First-principles data

With PBEsol, we obtain for Er2Ir6B in Fm-3m (remark: 4f moments left out) a magnetic moment of 0.0 μB/atom.
Calculations on Zn0.375Cd0.625Se/Cd0.5Mg0.5S on Zn0.625Cd0.375Se(001) with HSE06+SOC yield an electron barrier from the first layer into the second of 0.450 eV, a hole barrier from the first layer into the second of 1.03 eV, a calculated first layer's gap of 1.60 eV and a calculated second layer's gap of 3.09 eV.
Calculations on Li₂O(111) [Fm3̄m] deposited on GaN(0001)A [P6₃mc] with r2SCAN+rVV10 with HSE06 band edges yield a valence offset (film less substrate) of -1.28 eV and a conduction offset (film less substrate) of 2.19 eV.
With r2SCAN+rVV10 with HSE06 band edges, we obtain for MgCl₂(0001) [P3̄m1] deposited on YSF(0001) [P6₃/mmc] a valence offset (film less substrate) of -2.24 eV and a conduction offset (film less substrate) of 1.23 eV.
With r²SCAN, we obtain for Y3MgWRh4 in I4mm a density of 8.76 g/cm³, an energy above competing phases of 237 meV/atom, a cohesive energy of 5.34 eV/atom and a states at Fermi level of 0.52 per eV per atom.
With r2SCAN+rVV10, we obtain for CaF₂(110) [Fm3̄m] grown on AlAs(110) [F4̄3m] a work of separation of 1.21 J/m², a shortest distance across of 1.80 Å and an interface dipole of -2.63 eV.
With PBEsol, we obtain for the (021) surface plane of orthorhombic Lu₂Ti₄Ga₃N₃ in No. 63 a surface energy of 2.0 J/m2.
With r2SCAN+rVV10, we obtain for Fm-3m Pt(100) on Fm-3m LiH(100), fit 2 (remark: this method failed a lab check: work of separation) a work of separation of 2.11 J/m².
With r2SCAN+rVV10, we obtain for Al(111) [Fm3̄m] grown on NiTiO₃(0001) [R3̄] a shortest distance across of 1.80 Å and an interface dipole of 0.863 eV.
Calculations on W(100) [Im3̄m] grown on Ni₃Se₂(101̄1) [R32] with r2SCAN+rVV10 yield a work of separation of 3.51 J/m², a shortest distance across of 2.42 Å and a contact potential of -0.168 eV.
With r²SCAN, we obtain for hexagonal Nb₇C₃ in No. 173 a shear modulus of 74 GPa and a Young's modulus of 200 GPa.
With r2SCAN+rVV10, we obtain for TiO₂(112) [I4₁/amd] grown on Ca₃Ti₂O₇(100) [Cmc2₁] a work of separation of 1.60 J/m², a shortest distance across of 1.81 Å and an interface dipole of 3.98 eV.
With r2SCAN+rVV10 with HSE06 band edges, we obtain for Zr(101̄1) [P6₃/mmc] on top of CaZrO₃(001) [Pnma] (remark: this method failed a lab check: a barrier's change between two metals on one substrate) an electron barrier of 0.815 eV and a hole barrier of 4.82 eV.
With r2SCAN+rVV10 with HSE06 band edges, we obtain for Sb₂Te₃(0001) [R3̄m] deposited on CsS(101) [Immm] a valence offset (film less substrate) of 0.0359 eV and a conduction offset (film less substrate) of -2.46 eV.
With r2SCAN+rVV10, we obtain for CoPt(100) [P4/mmm] grown on ZrO₂(100) [P4₂/nmc] (remark: this method failed a lab check: work of separation) a work of separation of 2.18 J/m².
Calculations on F-43m ZnTe(110) on R-3 Ba2BiSbO6(10-14) with r2SCAN+rVV10 with HSE06 band edges yield a valence offset (film less substrate) of 1.71 eV and a conduction offset (film less substrate) of 1.04 eV.
With r2SCAN+rVV10, we obtain for ScPt(110) [Pm3̄m] grown on GeO₂(100) [P4₂/mnm] a shortest distance across of 1.94 Å and an interface dipole of -2.31 eV.
Calculations on orthorhombic Zr₃P in No. 63 with r²SCAN yield a bulk modulus of 124 GPa.
With r2SCAN+rVV10, we obtain for MgBr₂(0001) [P3̄m1] grown on Sc₂S₃(001) [Fddd] a work of separation of 0.204 J/m², a shortest distance across of 3.34 Å and an interface dipole of -0.506 eV.
Calculations on YSi(111) [Cmcm] on top of NaCl(100) [Fm3̄m] with r2SCAN+rVV10 with HSE06 band edges (remark: this method failed a lab check: a barrier's change between two metals on one substrate) yield an electron barrier of 1.91 eV and a hole barrier of 4.78 eV.
With r2SCAN+rVV10 with HSE06 band edges, we obtain for YCuS₂(100) [Pnma] deposited on Ba₃TiS₅(001) [I4/mcm] a valence offset (film less substrate) of 0.0767 eV and a conduction offset (film less substrate) of 0.524 eV.
With r2SCAN+rVV10, we obtain for I41/amd ScPO4(100) on Fd-3m Si(111) a shortest distance across of 1.83 Å.
With a dielectric-dependent hybrid+SOC, we obtain for the junction between PbTiO₃ and SrSnO₃, strained to Ba₀.₅Pb₀.₅TiO₃ (001) a hole barrier from the first layer into the second of 1.83 eV, a calculated first layer's gap of 2.42 eV and a calculated second layer's gap of 4.49 eV.
Calculations on KF(100) [Fm3̄m] deposited on MgSc₂S₄(110) [Fd3̄m], fit 2 with r2SCAN+rVV10 with HSE06 band edges yield a valence offset (film less substrate) of -2.39 eV and a conduction offset (film less substrate) of 3.40 eV.